Computed values

Within r2SCAN on HSE06 geometries, Zn on Ga's site in InGaZnO4 (P2/m) (Ga and Zn ordered in rows, charge +1, spin 1, about Cs symmetry, nucleus: In with 6 O at 2.15 to 2.23 Å, 4.66 Å from the atom with the most spin) (remark: a mean over unlike nuclei or directions; the isotropic part lacks core polarization) is found to have a ¹¹⁵In isotropic hyperfine constant of -34.7 MHz and a b(¹¹⁵In) (A∥ = a + 2b) of 0.45 MHz.
N$_\text{i}$ in cubic indium sesquioxide (charge +1, spin 1, about C1 symmetry, nucleus: In with 5 O at 2.07 to 2.22 Å and 1 N at 2.42 Å, 2.42 Å from the atom with the most spin) was studied in HSE06 (remark: the isotropic part lacks core polarization), where its ¹¹⁵In isotropic hyperfine constant equals 17.4 MHz and its b(¹¹⁵In) (A∥ = a + 2b) equals 7.87 MHz.
A V$_\text{Si}$-In$_\text{Si}$ pair in silicon (charge -1, spin 1, about D3d symmetry, nucleus: In with 6 Si at 2.83 to 2.85 Å, part of the defect, 2.83 Å from the atom with the most spin) was studied in PBEsol on HSE06 geometries (remark: the isotropic part lacks core polarization), where its ¹¹⁵In isotropic hyperfine constant equals -143 MHz and its b(¹¹⁵In) (A∥ = a + 2b) equals 1.27 MHz.
Within DD-PBE0 on HSE06 geometries, V$_\text{P}$ in indium(III) phosphide (charge +2, spin 1/2, about C3v symmetry, nucleus: In with 4 P at 2.55 to 2.59 Å, 3.98 Å from the atom with the most spin, mean of 6 alike) (remark: this charge is never the stable one; the isotropic part lacks core polarization) is found to have a ¹¹⁵In isotropic hyperfine constant of 32.6 MHz and a b(¹¹⁵In) (A∥ = a + 2b) of 2.10 MHz.